Computed values

compound & case & functional & remark & result \\
\hline
Mg-doped rock-salt CaO (1 Mg replacing Ca in 16 formula units) & stress-free, space group Im-3m, pseudocubic axes a ≤ b ≤ c & PBEsol & the same calculation in PBEsol on the r2SCAN+rVV10 structure missed its lab check & optical permittivity along a 3.84; optical permittivity along b 3.84; optical permittivity along c 3.84 \\
clean Mo(110) & band of the bend of SiH bonded to four Mo (the higher in wavenumber of 2 such; one mode per cell) at the reacting site after the step SiH3* → SiH2* + H* (earlier: SiH4 dissociates at its bond to H), supercell cross-section 1.1 nm² & PBEsol & such values missed their lab check in r2SCAN+rVV10; the product may have lower forms & harmonic wavenumber 573 cm-1 \\